formula & space group & method & result \\
\hline
CuMg30AlO32 & P4/mmm & DFT-r2SCAN & energy above the ground-state hull 25 meV per atom; crystal binding energy relative to isolated atoms 5.24 eV per atom; mass density 3.72 g cm⁻³ \\
Rh$_3$Co & Imm2, #44 & DFT-r2SCAN & V/N 13 A^3/atom \\
Pu$_2$AcN$_4$ & Fd$\bar{3}$m, #227 & DFT-r2SCAN & distance between the nearest plutonium and nitrogen atoms 2.31 angstrom; distance between the nearest actinium and nitrogen atoms 2.51 angstrom \\
GdPd2Si2 & I4/mmm & DFT-r2SCAN & K$_0$ 139 GPa \\
IrAgAsO$_6$ & P$\bar{3}$1c, #163 & DFT-r2SCAN & d ln M/d ln V 3.35; bulk modulus of elasticity 72.0 GPa \\
Mg2IrCu & P4/mmm & DFT-r2SCAN & interband ε$_2$ at 0.5 eV 47; interband ε$_2$ at 0.75 eV 41; interband ε$_2$ at 1 eV 42; interband ε$_2$ at 1.25 eV 24; interband ε$_2$ at 1.5 eV 30; interband ε$_2$ at 2 eV 17 \\
GaPr & Cmcm, #63 & DFT-r2SCAN & elastic stiffness C11 92.5 GPa; elastic stiffness C12 39.9 GPa; elastic stiffness C13 35.6 GPa; elastic stiffness C22 90.6 GPa; elastic stiffness C23 33.9 GPa; elastic stiffness C33 101 GPa \\
VNiTl$_2$F$_6$ & Fm$\bar{3}$m, #225 & r2SCAN+U & magnetic moment per atom 0.5 μ_B/atom \\